crystal; space group; method; result
Y2Fe8SiGe; #71; MVS; "D(E) averaged from about 0.4 eV below to about 0.4 eV above EF 0.729 states/eV per atom; spin polarisation of the electronic states near the Fermi level -40.71 %; largest single-site spin moment (m_max) 2.651 μ_B"
WNi2Si3; #26; SCAN+rVV10; D(E) averaged from about 0.4 eV below to about 0.4 eV above EF 0.232 states/eV per atom